DFT results

crystal & space group & system & theory & remark & result \\
\hline
MoSi2 & I4/mmm & free-standing 0.78 nm thick (001) film, 6 atomic layers, both faces Si-terminated and cut 1.29 Å above the next Mo layer, 300 K, current along [010], by projection on atomic spheres & r²SCAN & very sensitive to the Fermi level & layer-resolved ballistic conductance fraction (layer 1 from the top, Si plane) 11.9 %; layer-resolved ballistic conductance fraction (layer 2 from the top, Mo plane) 37.0 %; layer-resolved ballistic conductance fraction (layer 3 from the top, Si plane) 1.1 % \\
amorphous InGaO_x (In/Ga = 1/1) & - & O atom (bonded to 3 In and 1 Ga; 3.24 Å from the defect) at an O vacancy holding one H (charge -1; as H on metal; the missing O was bonded to 3 In; nearest metals In at 1.7 Å, In at 1.9 Å, In at 2.4 Å, Ga at 3.4 Å and In at 3.4 Å) & r²SCAN & not checked against measurements; a learned potential made the glass; metals trap two of the electrons, and in HSE06 such forms are almost never as stable as charge +1; without the cell's charged background, about 0.2 eV higher per unit of positive charge; with the core hole its sign may differ & ΔE$_B$(O 1s, initial state) with respect to the pristine-film O average 0.22 eV; O 1s binding energy shift in the initial-state approximation, relative to the same atom without the defect -0.17 eV \\
gas-phase release of a singly charged chlorine cation from AlCl(PH3)⁺ to form Al(PH3) & - & - & ωB97M-V//ωB97X-D3(BJ) & not checked against measurements & ΔE of dissociation at 0 K 10.40 eV \\
bare W(100) & - & one impact of a neutral 25 eV He atom, incident along the normal, on a line that passes 0.53 Å from W at the top and 1.73 Å from W 1.5 Å below the top, slab at 0 K, depths below the host's highest atom, negative above it & r2SCAN molecular dynamics & one trajectory, not a mean & instantaneous projectile kinetic energy (t = 13.1 fs) 22.17 eV; instantaneous projectile kinetic energy (t = 17.1 fs) 23.04 eV; instantaneous projectile kinetic energy (t = 20.9 fs) 23.61 eV; instantaneous projectile kinetic energy (t = 24.8 fs) 23.67 eV; instantaneous projectile kinetic energy (t = 28.6 fs) 23.75 eV \\
the reaction Ti(N(CH3)2)2Cl2* + Al(CH3)2* → Ti(N(CH3)2)2Cl* + Al(CH3)2Cl* on Al-terminated γ-TiAl(110) & - & - & optB88-vdW//rev-vdW-DF2 & this method puts whole depositions too far uphill & reaction energy at infinite separation of the adsorbed species -0.11 eV \\
fcc Ir(111)/MnP-type NiSi(010) interface & - & lower crystal first, 13:3 ratio of surface cells, max. strain 2.6%, 3° between close-packed directions of adjacent crystals & GGA-PBEsol & the same calculation in r2SCAN missed its lab check; an idealized interface & W$_a$ for NiSi over Ir 4.45 J/m^2 \\
methylated a-SiO$_2$ representing SiOCH, with surface densities of 2.8 nm⁻² for Si-CH$_3$ and 1.4 nm⁻² for OH & - & reaction O-H* + Ta(NMe2)5 → O-Ta(NMe2)4* + HNMe2 (Ta(NMe2)5 = pentakis(dimethylamido)tantalum) at a full inhibitor layer of acetic acid (bound by AcOH + OH* → C2H3O2* + H2O; 0.7 per nm²), 1.45 nm² slab cell, gas phase at 10 Pa & transition-state theory on optB88-vdW//r2SCAN+rVV10 & not checked against measurements; one patch of a glass that a learned potential made; the slab may have a lower form; with estimated vibrations & lg(r$_{net}$ / s⁻¹) per site, competing pathways excluded, T = 150 °C -1.5; lg(r$_{net}$ / s⁻¹) per site, competing pathways excluded, T = 250 °C -1.6; lg(r$_{net}$ / s⁻¹) per site, competing pathways excluded, T = 350 °C -1.7 \\
adsorbate-free monoclinic HfO$_2$(-111) & - & one impact of a neutral 15 eV Ar atom, incident along the normal, aimed at a point 0.1 Å from the middle of the widest gap between the top atoms, on a line that passes 0.30 Å from O 2.0 Å below the top and 1.78 Å from Hf 1.5 Å below the top, slab at 0 K, depths below the host's highest atom, negative above it & r2SCAN molecular dynamics & one trajectory, not a mean & potential energy gained by the system at time 156.6 fs 3.96 eV \\
Si(110), with one H on each top Si atom, after adsorbing 9.6 H per nm² & - & 1.25 nm² cell & HSE06//r2SCAN+rVV10 & a rebuilt layer, which a real surface needn't reach; r2SCAN+rVV10 missed its lab check on level shifts & vacuum level offset between the modified and unmodified surfaces (modified minus unmodified), referenced to the bulk-like region of the slab 0.07 eV \\
a-In–Ga–Zn–O with cation ratio In:Ga:Zn = 4:1:1 & - & In atom (bonded to 5 O; 2.79 Å from the defect) at interstitial H (charge -1; as H on metal; nearest metals Zn at 1.8 Å, In at 1.8 Å, In at 2.8 Å, Ga at 2.9 Å and In at 3.0 Å) & HSE06 on r2SCAN geometries & such values missed their lab check, which had only other elements; a learned potential made the glass; usually not the lowest form at this charge; the sign means little, as η is near 1 & quadrupole coupling constant C_Q of ¹¹⁵In -75 MHz \\
gas-phase ion-pair formation e⁻ + SiBr(OMe)3 → Si(OMe)3⁺ + Br⁻ + e⁻ & - & - & r2SCAN-D4//ωB97X-D3(BJ) & not checked against measurements & thermodynamic threshold energy at 0 K 7.21 eV \\
GaCl$_3$ adsorbed on the clean β-Ga$_2$O$_3$(010) surface & - & intact molecule, surface coverage 0.73 nm^-2 & r2SCAN+rVV10 & the surface is metastable, as it has a lower form; at best metastable, as a reacted form is lower in r2SCAN+rVV10 & length of the shortest adsorbate-to-surface Cl-Ga bond 2.46 Å; length of the shortest adsorbate-to-surface Ga-O bond 1.83 Å; largest change in d(Ga–Cl) from the free to the adsorbed molecule 0.151 Å \\
gas-phase ion-pair formation e⁻ + InMeI2 → InMeI⁺ + I⁻ + e⁻ & - & - & PBE0-D3(BJ)//ωB97X-D3(BJ) & not checked against measurements & thermodynamic threshold energy at 0 K 6.52 eV \\
TaAs & I4$_1$md, tetragonal & freestanding (100) thin film (t = 1.72 nm), 10 monolayers & RPBE on rescaled r2SCAN geometries & - & density of states at the Fermi level 0.267 states/(eV atom) \\
alpha-Al$_{2}$O$_{3}$ & - & Bi incorporated on the Al sublattice, charge 0, atom: Bi with 6 O at 2.14 to 2.34 Å, part of the defect & HSE06 ΔSCF on r2SCAN geometries & such values missed their lab check, which had only other elements; the frozen core may make Bi's shifts too large & Bi 4f BE shift referenced to the bismuth-on-aluminum defect with charge +2 -2.53 eV \\
IrO$_2$ & P4$_2$/mnm, tetragonal & Al$_{\mathrm{i}}$ migration & PBEsol on r2SCAN geometries & not checked against measurements & E$_m$ along [001] 0.40 eV; migration barrier in all three dimensions 1.86 eV; E$_{sol}$ of Al at the highest saddle point (μ_Al = E$_{bulk}$) -0.15 eV \\
amorphous In-Zn-O (In:Zn = 1:5) containing one interstitial H$_2$ molecule & - & - & HSE & a learned potential made the glass; not checked against measurements & std. dev. among sites neighboring voids of the lowest single-hop activation barrier from H$_2$ to one metal-coordinated H plus a hydroxyl (charge 0) 0.22 eV; standard deviation σ over sites neighbouring voids of the smallest energy barrier for H$_2$ to reach another site in one jump in the 0 charge state 0.15 eV \\
cubic Y$_2$O$_3$ & - & hydrogen-oxygen pair (H$_{\mathrm{i}}$–O$_{\mathrm{i}}$), charge +1, atom: Y with 7 O at 2.23 to 2.37 Å and 1 H at 2.35 Å, 2.3 Å from the defect & r2SCAN ΔSCF & such values missed their lab check, which had only other elements & ΔE$_B$(Y 3d) relative to the same site in the perfect lattice 0.49 eV; Y 3d binding energy minus its site-averaged value in the defect-free lattice 0.46 eV; initial-state Y 3d binding-energy shift with respect to the corresponding site in the pristine crystal 0.49 eV; final-state contribution to the Y 3d core-level shift relative to the same site in the perfect crystal 0.00 eV \\
cadmium–platinum neutral-atom pair in isolation & - & lowest-energy state found, zero impact parameter, as a function of c.m. collision energy & scalar-relativistic r2SCAN & not checked against measurements; lacks spin-orbit coupling, which matters here & distance of closest approach r$_0$ at E = 1 eV 2.022 Å; distance of closest approach r$_0$ at E = 3 eV 1.917 Å; distance of closest approach r$_0$ at E = 10 eV 1.735 Å; distance of closest approach r$_0$ at E = 30 eV 1.517 Å; distance of closest approach r$_0$ at E = 100 eV 1.246 Å \\
the reaction Al(EtCp)(CH3)2* → Al(CH3)2* + (EtCp)* on Al/Ir-terminated IrAl(110) & - & - & rev-vdW-DF2 & this method missed its lab check & activation energy from the adsorbed reactant 0.63 eV; E$_{TS}$ − E(gas-phase reactant) -2.54 eV \\
vanadium interstitial in amorphous SiO$_2$ & - & total charge +3, E$_F$ halfway between the band edges, sample mean over cells with the metal at each cell's lowest-energy site & r2SCAN+rVV10 on r2SCAN geometries & not checked against measurements; a learned potential made the glass & solution energy referenced to bulk V 4.98 eV; solution energy relative to an isolated V atom 0.06 eV \\
a-In–Ga–Zn–O with cation ratio In:Ga:Zn = 5:1:6 & - & Ga atom (bonded to 4 O; 3.58 Å from the defect) at interstitial H (charge -1; as H on metal; nearest metals Ga at 1.6 Å, Ga at 2.4 Å, Zn at 2.4 Å, Zn at 2.9 Å and In at 3.2 Å) & r²SCAN & such values missed their lab check; a learned potential made the glass; usually not the lowest form at this charge & ⁷¹Ga C_Q 15.1 MHz; EFG asymmetry parameter η 0.73 \\
(101) TB in MnP-type NiSi & - & - & r²SCAN & a lower structure may exist & largest interstitial site radius, taken to the nearest atomic centre rather than the atom's surface 2.06 Å \\
reaction Al(CH3CH(CH2)CH3)3* + Ni(tmeda)Cl2* → Al(CH3CH(CH2)CH3)3Cl* + Ni(tmeda)Cl* on Al/Ni-terminated NiAl(110) & - & tmeda: tetramethylethylenediamine & harmonic transition-state theory on rev-vdW-DF2 & this method missed its lab check on barriers; only an estimate, as no saddle converged & log10 of the forward reaction rate per site in s⁻¹ at unit coverages and 200 °C 10.5; log10 of the forward reaction rate per site in s⁻¹ at unit coverages and 300 °C 10.7; log10 of the forward reaction rate per site in s⁻¹ at unit coverages and 400 °C 10.8; log10(k$_{rev}$/s⁻¹) at 300 °C, per site at unit coverages 3.9 \\
rutile TiO$_2$ with 1 Al_Ti and 1 H_i per 8-f.u. cell & - & coherent epitaxial (101) film on SnO$_2$, most stable of the arrangements tested, P1 structure & HSE06 on r2SCAN+rVV10 geometries & not checked against measurements; for one orientation of the dopants & theoretical energy band gap 3.87 eV \\
reaction 12 IrSi(s) + Si3H8(g) → 3 Ir4Si5(s) + 4 H2(g) & - & - & r2SCAN+rVV10//rev-vdW-DF2 & not checked against measurements & electronic contribution to the reaction energy -2.46 eV; Gibbs free energy of reaction at 200 °C and 1 bar partial pressure of each gas -3.59 eV; Gibbs free energy of reaction at 300 °C and 1 bar partial pressure of each gas -3.80 eV; Gibbs free energy of reaction at 400 °C and 1 bar partial pressure of each gas -4.01 eV \\
amorphous GaZnO_x (Ga/Zn = 5/1) & - & H atom (no metal; nearest O at 2.75 and 2.83 Å; H at 0.746 Å) at an O vacancy holding two H (charge +1; as H2; the missing O was bonded to 3 Ga; nearest metals Ga at 1.7 Å, Ga at 2.6 Å, Ga at 2.8 Å, Ga at 2.9 Å and Ga at 3.4 Å) & HSE06 on r2SCAN geometries & not checked against measurements; a learned potential made the glass; this form is never the stable one in HSE06 & isotropic hyperfine coupling a$_{iso}$(¹H) 2.6 MHz; ¹H hyperfine coupling tensor principal component (smallest in magnitude) -0.4 MHz; ¹H HFCC (intermediate-magnitude principal component) 0.7 MHz; principal value of A(¹H) with the largest magnitude 7.4 MHz \\
perovskite SrTiO3 with 2 Ba for Sr in 8 formula units & - & one quasi-random cell, stress-free & GGA-PBEsol & not checked against measurements & relative energy ΔE referenced to 0.75 perovskite SrTiO$_3$ and 0.25 perovskite BaTiO$_3$ 12.0 meV per formula unit \\
clean ruthenium (0001) surface & - & reaction HfCl4 → HfCl3* + Cl*, surface cell area 1.01 nm² & optB88-vdW//r2SCAN+rVV10 & not checked against measurements & final-state energy with products adsorbed, relative to reactants at infinite separation -2.32 eV \\
the aqueous cleavage of the Ge-O bond of GeCl2(OH)-OGeH3 (a cluster model of GeO2) by HF & - & 3 further explicit waters, etchant at 1 mol/L, associative path & B3LYP-D4/C-PCM & this method missed its lab check; the vibrations don't confirm a saddle & ΔG at 25 °C from the lower to the upper of the two points defining the ωB97M-V barrier 43.2 kJ/mol \\
amorphous In-Ga-Zn oxide (In:Ga:Zn = 1:4:1) & - & O atom (bonded to 1 In and 2 Ga; 3.04 Å from the defect) at an O vacancy (charge +2; the missing O was bonded to 1 In and 2 Ga; nearest metals Ga at 2.6 Å, In at 2.7 Å, Ga at 3.1 Å, Ga at 3.3 Å and Zn at 3.4 Å) & LAK on r2SCAN geometries & such values missed their lab check; a learned potential made the glass; includes a lasting rearrangement of the glass & C_Q(¹⁷O) 3.12 MHz \\
gas-phase dissociative electron attachment e⁻ + BMe2(SiCl3) → BMe2⁻ + SiCl3 & - & - & ωB97M-V//ωB97X-D3(BJ) & not checked against measurements & thermodynamic threshold energy at 0 K 3.85 eV \\